Simulation summary

We ran DFT-r2SCAN on La2AgCuO2S2 (space group No. 115) and found that its highest frozen-ion linear electro-optic coefficient is 0.01 pm/V.